Computed values

HSE12 predicts that δ-AuSn (space group P63/mmc, no. 194) (+1% uniaxial strain along [0001], other dimensions held) has a lowest optical phonon frequency at Γ (imaginary shown as negative) of 52.33 1/cm.